We ran r²SCAN ΔSCF on r²SCAN+rVV10 geometries on a surface Al atom (bonded to 3 N, and to C of the adsorbate; 1.8 Å below the adsorbate-free surface's top heavy atom) beside reacted ZnEt2 (split into C2H5Zn (on F) and C2H5 (on Al)) on (0001) surface of AlN with three fluorine atoms for every four outermost aluminum atoms (adsorption density 1.00 nm⁻²) (remark: its lab check passed, but had no case like this; the slab has an unscreened polarization field; other products may be lower) and found that its final-state contribution to the Al 2p3/2 core-level shift relative to the substrate peak is 0.08 eV.